Within PBE+D3, wurtzite silicon carbide (from an initial WZ structure) (remark: doubtful: it includes the strain energy of another functional's geometry) is found to have a relative energy E$_{rel}$ (reference: R3m structure) of 3.21 meV/atom.